We ran DFT (r2SCAN) on Si migration by the vacancy mechanism in TaN (P-6m2) (on N's site, paired with a vacancy of N) and found that its Bader charge of Si (at the transition state) is -0.34 e, its magnetic moment of Si (at the transition state) is 0.0 μB, its relaxation volume (at the transition state) is 13.6 Å³, its shortest Si-N distance (at the transition state) is 2.04 Å and its shortest Si-Ta distance (at the transition state) is 2.32 Å.
When the germanium-vacancy pair (GeSi–VSi) in Si-I (net magnetization 1 μB (q = +1), 0 μB (q = 0)) is calculated with DD-r²SCAN (remark: the spin is unsure; a lower electronic state was found; such values missed their lab check), the vertical emission energy if radiative (electron capture at charge +1) is 0.43 eV and the vertical photoionization energy (hole release from charge +1) is 0.72 eV.
When a surface Ir atom (bonded to 9 Ir, and to I and Hf of the adsorbate; 1.2 Å below the adsorbate-free surface's top heavy atom) beside reacted HfI4 (split into HfI3 (on Ir and O) and I (on Ir)) on O-covered Ir(111) (0.25 ML, fcc sites, 2×2) (coverage 0.98 × 10¹⁴ cm⁻²) is calculated with RPBE ΔSCF on r²SCAN+rVV10 geometries (remark: its lab check passed, but had no case like this; other products may be lower), the core-level Ir 4f7/2 binding energy (from the Fermi level, calibrated to one measured line) is 60.43 eV and the core-level Ir 4f7/2 binding-energy shift (relative to the substrate's own line) is -0.38 eV.
We ran rev-vdW-DF2//r²SCAN+rVV10 on diethyl sulfide adsorbed on clean (110) surface of molybdenum (1.12 nm² supercell) (remark: this method missed its lab check on desorption) and found that its molecular adsorption energy (negative if bound) is -2.13 eV.
We ran DFT (PBEsol) on (Zn, Si)-codoped w-Al0.67Sc0.33N with Zn on 8.33% and Si on 8.33% of cation sites (fully relaxed Al24Sc16Si4Zn4N48 supercell, one special quasi-random structure) (remark: the same calculation in r2SCAN+rVV10 missed its lab check) and found that its electromechanical coupling kt² is 22.9 %.
When a surface O atom (bonded to 3 Hf, and to Si of the adsorbate; 0.9 Å below the adsorbate-free surface's top heavy atom) beside reacted Si2Cl6 (split into Cl5Si2 (on Hf and O) and Cl (on Hf)) on hydroxylated m-HfO2(-111) slab with 2.3 singly coordinated and 2.3 bridge-bonded OH groups per nm² of surface (coverage 0.76 × 10¹⁴ cm⁻²) is calculated with r²SCAN on r²SCAN+rVV10 geometries (remark: other products may be lower), the Bader charge of O (ground state) is -1.49 e and the Bader charge of O (with the core hole, counting its charge) is -0.91 e.
When an O atom (bonded to 2 In and 1 Ga at 1.83 to 2.13 Å) in low-density non-crystalline InGaZnO4 (mass density 5.53 g/cm³) (undefected host, quenched structure no. 4) is calculated with HSE06 on r²SCAN geometries (remark: such values missed their lab check; a learned potential made the glass), the quadrupole coupling C_Q of ¹⁷O is 6.09 MHz.
When an Al atom (bonded to 4 O at 1.74 to 1.75 Å; 5.6 Å into the amorphous Al2O3 from the interface) in a stack of amorphous HfO2 on an amorphous Al2O3 substrate is calculated with HSE06 ΔSCF (remark: atoms' shifts narrowly missed their lab check; one small model of the interface; the frozen core made Al's shifts 12% off in test molecules), the core-level Al 2p binding-energy shift (relative to the mean line inside the amorphous Al2O3) is -0.27 eV.
When a surface O atom (bonded to Si, and to Ge of the adsorbate; 0.4 Å below the adsorbate-free surface's top heavy atom) beside the adsorbed product of the step Ge-O-H* + HfCl4 → Ge-O-HfCl3* + HCl (earlier: GeCl4 binds at O-H and loses Cl as HCl, then H2O replaces the grafted group's Cl with OH, releasing HCl (three times)) on (101)-oriented α-cristobalite SiO2 with a single-silanol surface concentration of 4.9 × 10¹⁴ cm⁻² (coverage 0.61 × 10¹⁴ cm⁻²) is calculated with HSE06 ΔSCF on r²SCAN+rVV10 geometries (remark: its lab check passed, but had no case like this; the product may have lower forms), the core-level O 1s binding energy (from the vacuum level of the adsorbate-free surface, calibrated to one measured line) is 537.61 eV and the core-level O 1s binding-energy shift (relative to the substrate's own line) is -0.34 eV.
We ran r²SCAN molecular dynamics on one impact of a neutral 15 eV Ar atom on bare W(110) (incident along the normal, on a line that passes 0.87 Å from W at the top and 0.84 Å from W 2.1 Å below the top, slab at 0 K, depths below the host's highest atom, negative above it) (remark: one trajectory, not a mean) and found that its kinetic energy of the slab (at 162.3 fs) is 2.11 eV and its kinetic energy of the slab (at 246.3 fs) is 2.41 eV.
When an O atom (bonded to 1 Ga and 3 Zn; 3.19 Å from the defect) at an O vacancy holding one H (charge -1; as H on metal; the missing O was bonded to 1 Ga and 2 Zn; nearest metals Zn at 2.0 Å, Zn at 2.0 Å, Ga at 2.1 Å, In at 2.6 Å and Ga at 3.3 Å) in amorphous oxide with a metal composition of In:Ga:Zn = 5:1:3 is calculated with HSE06 on r²SCAN geometries (remark: such values missed their lab check; a learned potential made the glass; metals trap two of the electrons, and in HSE06 such forms are almost never as stable as charge +1), the quadrupole coupling C_Q of ¹⁷O is -1.57 MHz.
We ran ωB97M-V//ωB97X-D3(BJ) on the gas-phase dissociative electron attachment e⁻ + AlH(OEt) → AlH + OEt⁻ (remark: not checked against measurements) and found that its thermochemical threshold energy at 0 K is 1.67 eV.
When gaseous AlCp (name: (cyclopentadienyl)aluminium) is calculated with ωB97M-V without VV10//ωB97X-D3(BJ) (remark: not checked against measurements), the mean static electronic polarizability is 13.5 Å³.
We ran r²SCAN-D4//ωB97X-D3(BJ) on the gas-phase ion-pair formation e⁻ + AcOnBu → CH3C(O)OCH2⁻ + nPr⁺ (rearranged) + e⁻ (parent molecule: butyl acetate) (remark: not checked against measurements) and found that its thermochemical threshold energy at 0 K is 10.23 eV.
We ran transition-state theory on r²SCAN+rVV10 on the reaction Si-Si + HF → Si-F + H-Si of one molecule with one Si-Si bond in amorphous SiO_x (x = 1.75) in a supercell of composition Si40O70 (at one 2.35 Å bond picked for a low product, with the attacked Si bonded to 3 O and 1 Si, and the leaving Si to 3 O and 1 Si at angles of 106°, 111° and 113° to the bond) (remark: not checked against measurements; the glass is a bond-switching model; other bonds change too; no tunnelling or back reaction) and found that its log10 of the prefactor in s⁻¹ (including the zero-point term, 900 °C) is 12.4.
We ran transition-state theory on HSE06-D3(BJ)//r²SCAN+rVV10 on the reaction [C5H13O2Si]* + Ru(tmm)(CO)3 → [C5H13O2Si]Ru(tmm)(CO)2* + CO (Ru(tmm)(CO)3 = tricarbonyl(trimethylenemethane)ruthenium) at a full inhibitor layer of trimethoxy(propyl)silane (bound by Si(nPr)(OMe)3 + H* → SiC5H13O2* + CH4O; 2.3 per nm²) on hydroxylated ZrO2(-111) in the monoclinic phase, with 4.5 bridging OH/nm² (supercell area 1.33 nm², p_gas = 10 Pa) (remark: not checked against measurements; from a constrained structure, not a true saddle; the final products' energy is unknown; with estimated vibrations) and found that its log10 of the net rate per site in s⁻¹, ignoring competing reactions (150 °C) is -49.6, its log10 of the net rate per site in s⁻¹, ignoring competing reactions (250 °C) is -40.2 and its log10 of the net rate per site in s⁻¹, ignoring competing reactions (350 °C) is -33.8.
We ran PBEsol ΔSCF on r²SCAN+rVV10 geometries on a surface Ru atom (bonded to H, 6 Al and 4 Ru, and to Si of the adsorbate; 0.1 Å above the adsorbate-free surface's top heavy atom) beside reacted SiHCl3 (split into Cl2Si (on Ru), H (on Ru) and Cl (on Al and Ru)) on bare RuAl(110) (coverage 1.00 per nm²) (remark: its lab check passed, but had no case like this; its calibration, in a metal, may not carry over; other products may be lower) and found that its core-level Ru 3d5/2 binding energy (from the Fermi level, calibrated to one measured line) is 278.93 eV.
We ran DFT (r2SCAN) on a substitutional fluorine impurity at the phosphorus site (FP) in cubic GaP (charge state +2, F relaxed off-center) and found that its on-site force constant of F (softest direction) is 1.9 eV/Å², its on-site force constant of F (intermediate direction) is 3.2 eV/Å² and its on-site force constant of F (stiffest direction) is 4.6 eV/Å².
When the gas-phase ion-pair formation e⁻ + GeHEt3 → GeEt3⁺ + H⁻ + e⁻ is calculated with r²SCAN-D4//ωB97X-D3(BJ) (remark: not checked against measurements), the thermochemical threshold energy at 0 K is 8.93 eV.
When gaseous ReI5 is calculated with r²SCAN-D4//PBE0-D3(BJ), the energy of the broken-symmetry singlet relative to the triplet is 25.5 kJ/mol.
When a substitutional bismuth impurity at the silicon site (BiSi) in α-Si3N4 (Wyckoff position 6c, coordinated by 4 N at an average distance of 1.74 Å) is calculated with DD-RSH-CAM (remark: spin-orbit coupling matters here, and is left out; an unsure finite-size correction; the carriers may be the host's own; a charge may not be stable; this method missed its lab check), the transition level above valence band (-3/-5) is 6.57 eV and the transition level below conduction band (-3/-5) is 0.68 eV.
When a surface Al atom (bonded to 3 O, and to Cl of the adsorbate; 0.2 Å below the adsorbate-free surface's top heavy atom) beside intact adsorbed HfCl4 on bare amorphous Al2O3 (coverage 0.90 per nm²) is calculated with HSE06 ΔSCF on r²SCAN+rVV10 geometries (remark: its lab check passed, but had no case like this; one small patch, and a learned potential made the glass; at best metastable, as a reacted form is lower), the core-level Al 2p3/2 binding-energy shift (relative to the substrate's own line) is 0.07 eV.
We ran rev-vdW-DF2 on Al(N(CH3)2)* dissociating to Al* + N(CH3)2* on RhAl(110) terminated by both Al and Rh (remark: this method missed its lab check) and found that its activation barrier from the adsorbed reactant is 1.16 eV.
We ran ωB97M-V//ωB97X-D3(BJ) on the splitting of a free TaClBr molecule into neutral TaCl and Br fragments (remark: not checked against measurements; includes a large, rough spin-orbit shift; a ground state's spin is unsure) and found that its bond dissociation energy at 0 K is 4.16 eV.